formula & case & functional & remark & bond length N-C [Å] & bond length N-Hf [Å] & height above the adsorbate-free surface's top heavy atom [Å] \\
\hline
α-cristobalite SiO2(101) with 4.9 single silanols per nm² & N atom (in C4H13HfN2O; bonded to 2 C and Hf; one of 2 alike) of the adsorbed product of the step O-Hf(C5H5)(NMe2)2* + H2O → O-Hf(NMe2)2(OH)* + CpH (earlier: HfCp(NMe2)3 binds at O-H and loses NMe2 as HNMe2), coverage 0.61 per nm² & r2SCAN+rVV10 & the product may have lower forms & 1.45 & 2.01 & 2.5 \\